Compound & Space group & Case & Functional & Result & expt. \\
\hline
cubic GeTe & - & - & r²SCAN & density 6.23 g/cm^3; decomposition energy ΔE$_d$ (compound minus competing phases) 70 meV per atom; atomisation energy per atom 3.07 eV per atom & density = 5.97 g/cm³ (NaCl type, solid at the melting point); GeTe (R3m): cohesive energy = 589 kJ/mol (heats of formation) \\
Li$_4$Pd$_3$Sc & Immm, no. 71 & - & r²SCAN & rigidity modulus 23 GPa; Young's modulus of elasticity 61 GPa & - \\
BiSe$_2$ & C2/m, no. 12 & - & optB86b-vdW & calculated electronic band gap 0.59 eV & - \\
Mn3Sn2 & Pnma & - & r²SCAN & bandwidth of hyperbolic dispersion 0.00 eV; CIELAB chroma 9; lightness L* 78.7; a* -1; yellowness (b*) 9; minimum plasma energy over polarizations 3.20 eV & - \\
Ti3NbC4 & Cmmm & (201) surface & r²SCAN & WF 4.02 eV & - \\
AlC$_2$GaMo$_4$ & P-6m2, no. 187 & - & r²SCAN & bulk modulus B$_0$ 202 GPa & - \\
AlCu$_2$InS$_4$ & I-4, no. 82 & - & perturbation theory (r²SCAN) & optical dielectric constant (AMSET input) 6.9 & - \\
In5P3Te3 & Cm & - & r²SCAN & mean atomic volume 30.4 Å³/atom & - \\